## monoclinic HfO2, complex formed by Zr at the Hf position and S at the O position (Zr(Hf)–S(O)), ground-state structure at each charge state q
HSE06 results
remark: not checked against measurements
relaxation volume (charge 0): 4.5 Å³
slope of the formation energy with tensile biaxial strain in the (001) plane (charge 0): -291 meV/%
slope of the formation energy with tensile strain under uniaxial stress along [100] (charge 0): -14 meV/%

## ordered Hf0.5Zr0.5O2 in Pc, complex formed by Y at the Zr position and Al at the Zr position (Y(Zr)–Al(Zr)), ordered alloy, ground-state structure in each charge state
DD-r²SCAN results
remark: not checked against measurements
relaxation volume (charge 0): 5.8 Å³
slope of the formation energy with tensile biaxial strain in the (001) plane (charge 0): -61 meV/%
slope of the formation energy with tensile strain under uniaxial stress along [100] (charge 0): -7 meV/%

## ZrN in Fm-3m, He hopping between interstitial positions, at the highest-energy saddle point for 3D diffusion, He coordinated by 2 Zr and 2 N
r2SCAN results
remark: rough, from a coarse k-mesh
relaxation volume: 7.8 Å³

## BN in F-43m, complex formed by C at the B position and C at the B position (C(B)–C(B)), ground-state structure at each charge state q
r2SCAN results
remark: not checked against measurements
relaxation volume (charge +1, Fermi level at the valence band top): 0.0 Å³
relaxation volume (charge +1, Fermi level at the conduction band bottom): 0.6 Å³
slope of the formation energy with tensile biaxial strain in the (001) plane (charge +1, Fermi level at the valence band top, minimum over orientations): -27 meV/%
slope of the formation energy with tensile biaxial strain in the (001) plane (charge +1, Fermi level at the valence band top, maximum over orientations): 11 meV/%
slope of the formation energy with tensile strain under uniaxial stress along [110] (charge +1, Fermi level at the valence band top, minimum over orientations): -94 meV/%
slope of the formation energy with tensile strain under uniaxial stress along [110] (charge +1, Fermi level at the valence band top, maximum over orientations): 75 meV/%

## IrSi in Pnma, Cl hopping between interstitial positions, highest saddle point for 3D diffusion, Cl coordinated by 2 Si and 2 Ir, host Si displaced from lattice sites
r2SCAN results
remark: rough, from a coarse k-mesh
relaxation volume: 23.8 Å³

## β-Si3N4, complex formed by Ge at the Si position and C at the Si position (Ge(Si)–C(Si)), ground-state structure at each charge state q
DD-r²SCAN results
remark: not checked against measurements
relaxation volume (charge -1, Fermi level at the valence band top): 0.0 Å³
relaxation volume (charge -1, Fermi level at the conduction band bottom): -2.2 Å³

## Pd in Fm-3m, P interstitial defect (P(i)), most stable position, P coordination: 6 Pd
r2SCAN results
remark: run without spin, though r2SCAN would give the crystal moments; rough, from a coarse k-mesh
relaxation volume: 19.5 Å³

## β-Ga2O3, complex formed by a Ga self-interstitial and In at the Ga position (Ga(i)–In(Ga)), ground-state structure at each charge state q
HSE06 results
remark: not checked against measurements
relaxation volume (charge +3, Fermi level at the valence band top): 19.3 Å³
relaxation volume (charge +3, Fermi level at the conduction band bottom): 41.5 Å³
slope of the formation energy with tensile biaxial strain in the (001) plane (charge +3, Fermi level at the valence band top): -199 meV/%
slope of the formation energy with tensile strain under uniaxial stress along [100] (charge +3, Fermi level at the valence band top): -85 meV/%

## Si, complex formed by Se at a substitutional site and S at a substitutional site (Se(Si)–S(Si)), ground-state structure at each charge state q
r2SCAN results
relaxation volume (charge +2, Fermi level at the valence band top): 6.6 Å³
relaxation volume (charge +2, Fermi level at the conduction band bottom): 0.9 Å³
slope of the formation energy with tensile biaxial strain in the (001) plane (charge +2, Fermi level at the valence band top): -50 meV/%
slope of the formation energy with tensile strain under uniaxial stress along [110] (charge +2, Fermi level at the valence band top, minimum over orientations): -86 meV/%
slope of the formation energy with tensile strain under uniaxial stress along [110] (charge +2, Fermi level at the valence band top, maximum over orientations): 39 meV/%

## GaN, Os at the Ga position (Os(Ga)), ground-state structure at each charge state q
DD-r²SCAN results
remark: not checked against measurements
relaxation volume (charge +1, Fermi level at the valence band top): 3.8 Å³
relaxation volume (charge +1, Fermi level at the conduction band bottom): 9.8 Å³
slope of the formation energy with tensile biaxial strain in the (001) plane (charge +1, Fermi level at the valence band top): -129 meV/%
slope of the formation energy with tensile strain under uniaxial stress along [100] (charge +1, Fermi level at the valence band top): -43 meV/%

## zinc-blende ZnS in F-43m, Mn on Zn's site, in its lowest form at each charge
r2SCAN results
remark: not checked against measurements
relaxation volume (charge 0): 4.2 Å³
slope of the formation energy with tensile biaxial strain in the (001) plane (charge 0): -17 meV/%
slope of the formation energy with tensile strain under uniaxial stress along [110] (charge 0): -9 meV/%

## Pt, Sn-vacancy complex (V(Pt)–Sn(Pt)), in the most stable geometry along its diffusion pathway
RPBE results
remark: the same calculation in PBEsol missed its lab check
relaxation volume: -2.6 Å³